Calculated properties

r2SCAN predicts that CuSc7O12 (space group R-3, no. 148) (remark: the magnetic order is undecided) has a net magnetic moment μ of 0.10 μB per atom. r2SCAN gives Pt8Zn (space group R-3, no. 148) a net magnetic moment μ of 0.00 μB per atom. r2SCAN gives KSr2Nb3Os8Sn5 (space group P4/mmm) a net magnetic moment μ of 0.02 μB per atom. HSE06 predicts that Cu3ZnInSnO6 (space group P-6c2, no. 188) has a net magnetic moment μ of 0.00 μB per atom. r2SCAN gives Mg9Be (space group Pmmn, no. 59) a net magnetic moment μ of 0.00 μB per atom. PBEsol predicts that Zr2TaSi2 (space group P4/mbm, no. 127) has a net magnetic moment μ of 0.00 μB per atom. r2SCAN predicts that Mg2Ga2Al4O11 (space group C2/m, no. 12) has a net magnetic moment μ of 0.00 μB per atom. r²SCAN+rVV10 gives Ca15GeSe6S10 (space group Im-3m, no. 229) a net magnetic moment μ of 0.00 μB per atom. r²SCAN0 gives CsAg7Bi8F32 (space group P4/mmm, no. 123) a net magnetic moment μ of 0.00 μB per atom. r²SCAN+rVV10 gives SrPb2S3 (space group C2/m, no. 12) a net magnetic moment μ of 0.00 μB per atom. r²SCAN+U predicts that FeTaO4 (space group Pmma, no. 51) has a net magnetic moment μ of 0.00 μB per atom. r2SCAN gives GeO2 (space group R-3) a net magnetic moment μ of 0.00 μB per atom. r²SCAN+rVV10 gives CuInGeSe4 (space group I-4, no. 82) a net magnetic moment μ of 0.00 μB per atom. r²SCAN+rVV10 gives NaCl-type ErSb (remark: 4f moments left out) a net magnetic moment μ of 0.00 μB per atom. r2SCAN gives CsC8Te (space group P-1, no. 2) a net magnetic moment μ of 0.00 μB per atom. r2SCAN gives Ru3GeSi2 (space group Pmma, no. 51) a net magnetic moment μ of 0.00 μB per atom.